[r2SCAN+U] Co3Al2Si3O12 (Ia-3d): ρ_calc = 4.48 g/cm^3, E_compound − E_competing phases = 13 meV/atom
[r²SCAN] PtTa (P4/mmm, #123): ρ_calc = 19.36 g/cm^3, E_compound − E_competing phases = -16 meV/atom, cohesive energy (E_coh) = 7.51 eV per atom, Fermi-level density of states = 0.50 per eV per atom
[r²SCAN] RbK2ScV2O8 (P-3m1): ρ_calc = 3.35 g/cm^3, E_compound − E_competing phases = -13 meV/atom, cohesive energy (E_coh) = 5.55 eV per atom
[r²SCAN] AlCo8 (I4/mmm, #139): ρ_calc = 8.31 g/cm^3, cohesive energy (E_coh) = 4.65 eV per atom, Fermi-level density of states = 0.58 per eV per atom